With DFT (PBE), we obtain for Hf2Si3GeN8 (space group Cm) (remark: doubtful: it includes the strain energy of another functional's geometry) an excess enthalpy over a mechanical mixture of R3m HfGe₂N₄ and R3m HfSi₂N₄ of 16.14 meV per atom.